DFT results

r2SCAN molecular dynamics gives the recoil ejection of AlF from the surface of reconstructed OH-terminated amorphous Al2O3 after substitution of OH by F at an areal density of 5.4 nm⁻² (outward-normal kick to the whole AlF group incl. shared ligands, 3 Al-O and 1 F-Al bonds to the surface, Al 2.24 Å below the highest atom, 1.11 nm² cell, 0 K, one trajectory, 21.57 eV recoil, departing fragment = kicked atoms plus ligands that stayed on them, minus any that broke away) (remark: a learned potential made the glass) a departing fragment's kinetic energy normal to the surface at 5.72 fs of 19.98 eV, a departing fragment's kinetic energy normal to the surface at 11.66 fs of 17.93 eV, a departing fragment's kinetic energy normal to the surface at 16.81 fs of 15.93 eV, a departing fragment's kinetic energy normal to the surface at 24.27 fs of 12.60 eV, a departing fragment's kinetic energy normal to the surface at 30.82 fs of 9.69 eV and a departing fragment's kinetic energy normal to the surface at 39.83 fs of 6.08 eV.
r2SCAN molecular dynamics gives the recoil ejection of Br from the surface of pristine Si(100) in the p(2×2) buckled-dimer reconstruction after an uptake of 6.8 HBr nm⁻² (kick along the outward normal to the Br atom, which has 1 Br-Si bond to the surface and is outermost, 1.18 nm² cell at 0 K, one trajectory after a recoil of 4.076 eV, the departing fragment being the kicked atoms with any ligands that hung on them, less any that have broken away) (remark: may be off, as the trajectory didn't conserve energy well) a departing fragment's kinetic energy normal to the surface at 18.39 fs of 3.46 eV, a departing fragment's kinetic energy normal to the surface at 35.99 fs of 2.51 eV, a departing fragment's kinetic energy normal to the surface at 57.99 fs of 1.49 eV, a departing fragment's kinetic energy normal to the surface at 88.79 fs of 0.95 eV, a departing fragment's kinetic energy normal to the surface at 126.19 fs of 0.41 eV and a departing fragment's kinetic energy normal to the surface at 394.59 fs of 0.04 eV.